First-principles data

DFT-r2SCAN predicts that tetragonal Ca8P5Se in I-4, #82 has a plasma frequency of 1.64 eV, a rms Fermi velocity of 2.27 ×10⁵ m/s and a resistivity times mean free path of 45.1 ×10⁻¹⁶ Ω m².

DFT-r2SCAN gives orthorhombic Rh5Sr2As4 in Fmmm, #69 a plasma frequency of 3.14 eV, a rms Fermi velocity of 3.85 ×10⁵ m/s, a resistivity times mean free path of 21.8 ×10⁻¹⁶ Ω m², a lowest plasma frequency of 1.99 eV, a highest plasma frequency of 4.50 eV and a resistivity times mean free path along best axis of 11.5 ×10⁻¹⁶ Ω m².

r2SCAN+rVV10 gives rhombohedral La2SbTe in R-3m, #166 a plasma frequency of 3.86 eV, a rms Fermi velocity of 6.63 ×10⁵ m/s, a resistivity times mean free path of 22.6 ×10⁻¹⁶ Ω m², a lowest plasma frequency of 3.79 eV, a highest plasma frequency of 3.99 eV and a resistivity times mean free path along best axis of 21.0 ×10⁻¹⁶ Ω m².

DFT-r2SCAN predicts that hexagonal Rh3Co3W2 in P-6m2, #187 has a plasma frequency of 2.96 eV, a rms Fermi velocity of 2.81 ×10⁵ m/s, a resistivity times mean free path of 18.7 ×10⁻¹⁶ Ω m², a lowest plasma frequency of 2.76 eV, a highest plasma frequency of 3.05 eV and a resistivity times mean free path along best axis of 18.5 ×10⁻¹⁶ Ω m².

DFT-r2SCAN predicts that tetragonal AuPdZr in I4mm, #107 has a plasma frequency of 4.38 eV, a rms Fermi velocity of 5.89 ×10⁵ m/s, a resistivity times mean free path of 15.6 ×10⁻¹⁶ Ω m², a lowest plasma frequency of 4.03 eV, a highest plasma frequency of 4.55 eV and a resistivity times mean free path along best axis of 15.0 ×10⁻¹⁶ Ω m².

DFT-r2SCAN predicts that orthorhombic Ni6Ti5Zr in Cmmm, #65 has a plasma frequency of 4.19 eV, a rms Fermi velocity of 3.70 ×10⁵ m/s, a resistivity times mean free path of 10.9 ×10⁻¹⁶ Ω m², a lowest plasma frequency of 2.19 eV, a highest plasma frequency of 5.00 eV and a resistivity times mean free path along best axis of 7.47 ×10⁻¹⁶ Ω m².

DFT-r2SCAN predicts that orthorhombic GaAg3Sr2 in Fmmm, #69 has a plasma frequency of 3.79 eV, a rms Fermi velocity of 4.56 ×10⁵ m/s, a resistivity times mean free path of 17.8 ×10⁻¹⁶ Ω m², a lowest plasma frequency of 3.11 eV, a highest plasma frequency of 4.17 eV and a resistivity times mean free path along best axis of 15.6 ×10⁻¹⁶ Ω m².

DFT-r2SCAN gives orthorhombic PdRhRuNb in Pmmm, #47 a plasma frequency of 5.50 eV, a rms Fermi velocity of 5.06 ×10⁵ m/s, a resistivity times mean free path of 8.98 ×10⁻¹⁶ Ω m², a lowest plasma frequency of 4.92 eV, a highest plasma frequency of 6.21 eV and a resistivity times mean free path along best axis of 7.14 ×10⁻¹⁶ Ω m².

DFT-r2SCAN gives monoclinic RhAg3Br2F6 in C2/m, #12 a plasma frequency of 1.35 eV, a rms Fermi velocity of 1.94 ×10⁵ m/s, a resistivity times mean free path of 57.1 ×10⁻¹⁶ Ω m², a lowest plasma frequency of 0.95 eV, a highest plasma frequency of 1.71 eV and a resistivity times mean free path along best axis of 39.2 ×10⁻¹⁶ Ω m².

DFT-r2SCAN predicts that tetragonal AuPt4La2P3 in P-4m2, #115 has a plasma frequency of 3.64 eV, a rms Fermi velocity of 4.43 ×10⁵ m/s, a resistivity times mean free path of 17.6 ×10⁻¹⁶ Ω m², a lowest plasma frequency of 2.58 eV, a highest plasma frequency of 4.06 eV and a resistivity times mean free path along best axis of 14.4 ×10⁻¹⁶ Ω m².

DFT-r2SCAN predicts that orthorhombic FeAsS in Pmn2_1, #31 has a plasma frequency of 0.96 eV, a rms Fermi velocity of 2.55 ×10⁵ m/s, a resistivity times mean free path of 151 ×10⁻¹⁶ Ω m², a lowest plasma frequency of 0.67 eV, a highest plasma frequency of 1.22 eV and a resistivity times mean free path along best axis of 120 ×10⁻¹⁶ Ω m².

DFT-r2SCAN gives tetragonal TlTh2H4 in I4/mcm, #140 a plasma frequency of 3.24 eV, a rms Fermi velocity of 5.70 ×10⁵ m/s, a resistivity times mean free path of 28.7 ×10⁻¹⁶ Ω m², a lowest plasma frequency of 2.73 eV, a highest plasma frequency of 4.08 eV and a resistivity times mean free path along best axis of 22.1 ×10⁻¹⁶ Ω m².

DFT-r2SCAN predicts that tetragonal ordered Sn0.75Ge0.25 in P-4m2, #115 has a plasma frequency of 0.86 eV, a rms Fermi velocity of 4.47 ×10⁵ m/s, a resistivity times mean free path of 331 ×10⁻¹⁶ Ω m², a lowest plasma frequency of 0.83 eV, a highest plasma frequency of 0.88 eV and a resistivity times mean free path along best axis of 326 ×10⁻¹⁶ Ω m².

DFT-r2SCAN gives tetragonal Zn2AuMg5 in I4/mcm, #140 a plasma frequency of 5.20 eV, a rms Fermi velocity of 8.80 ×10⁵ m/s, a resistivity times mean free path of 16.8 ×10⁻¹⁶ Ω m², a lowest plasma frequency of 5.15 eV, a highest plasma frequency of 5.29 eV and a resistivity times mean free path along best axis of 16.1 ×10⁻¹⁶ Ω m².

DFT-r2SCAN predicts that orthorhombic SnIn5Ca6 in Cmmm, #65 has a plasma frequency of 5.04 eV, a rms Fermi velocity of 7.93 ×10⁵ m/s, a resistivity times mean free path of 16.1 ×10⁻¹⁶ Ω m², a lowest plasma frequency of 5.01 eV, a highest plasma frequency of 5.07 eV and a resistivity times mean free path along best axis of 15.5 ×10⁻¹⁶ Ω m².

DFT-r2SCAN gives monoclinic Ag3PdSr3 in C2/m, #12 a plasma frequency of 3.48 eV, a rms Fermi velocity of 5.57 ×10⁵ m/s, a resistivity times mean free path of 24.5 ×10⁻¹⁶ Ω m², a lowest plasma frequency of 3.02 eV, a highest plasma frequency of 4.12 eV and a resistivity times mean free path along best axis of 19.0 ×10⁻¹⁶ Ω m².